gas-phase ligand exchange between SiCl(CH2CH3)2(CH3) and Zn(C2H5)2 to form SiCl(CH2CH3)3 and Zn(C2H5)(CH3) by ωB97X-D3(BJ) → newly formed Si–C bond distance in product 1 1.87 Å, Si–C Mayer bond order in the first product (new bond) 1.10, Si Hirshfeld charge (first product) 0.37 e, Zn-C distance (new bond, second product) 1.94 Å, BO_Mayer(Zn–C) of the new bond in product 2 1.01, q(Zn) (Hirshfeld, second product) 0.48 e
bare amorphous Al2O3, surface Al atom (bonded to 5 O; 2.4 Å below the adsorbate-free surface's top heavy atom; one of 2 alike) beside intact adsorbed pyridine, coverage 0.90 per nm² by r2SCAN ΔSCF on r2SCAN+rVV10 geometries (remark: one small patch, and a learned potential made the glass; its calibration, in a metal, may not carry over; a bond of the surface opens) → Al 2p3/2 BE (vs. E_vac of the adsorbate-free surface, one-point calibration to experiment) 80.14 eV